Simulation summary

Within ωB97X-D3(BJ), the RhCl(PF3)2···(CH3)3CNH2 reactant complex on the gas-phase protonolysis pathway to Rh((CH3)3CNH)(PF3)2 + HCl (singlet) is found to have a H-Cl distance (bond that the reaction forms) of 2.55 Å and a H-Cl Mayer bond order (bond that the reaction forms) of 0.04.